Simulation summary

ZrS<sub>2</sub> (zirconium disulfide) [P-3m1, No. 164] by PBE+D3(BJ) => lattice constant a 3.634 Å, lattice constant c 5.717 Å, density 3.946 g/cm³, mean distance to the nearest neighbour 2.557 Å, mean distance from Zr to its 6 nearest neighbours 2.557 Å [expt.: a = 3.67, c = 5.84 Å (CdI2 type), density = 3.82 g/cm³ (pycnometry)]
HfSeTe, sheet, two layers, turned 180°, Te over Te by PBE+D3(BJ) => lattice constant a 3.805 Å, mean distance to the nearest neighbour 2.737 Å, height between the outermost atoms 9.852 Å, spacing of the two layers' centres 6.473 Å
As1 Pd2 Sb1 Sr1 [I4mm, No. 107] by GGA-PBE => lattice constant a 4.565 Å, lattice constant c 10.73 Å, density 7.384 g/cm³, mean distance to the nearest neighbour 2.764 Å, mean distance from Sb to its 5 nearest neighbours 2.702 Å
CuI (copper(I) iodide), atomically thin sheet, 2L, θ = 180°, I atop I by PBE+D3(BJ) => lattice constant a 4.078 Å, mean distance to the nearest neighbour 2.592 Å, height between the outermost atoms 11.57 Å, spacing of the two layers' centres 7.712 Å